{"compound": "K2NaBO3", "space_group": "C2, No. 5", "method": "DFT-r2SCAN", "hull distance [meV/atom]": 16, "crystal binding energy relative to isolated atoms [eV atom⁻¹]": 4.61, "density [g/cm³]": 2.47}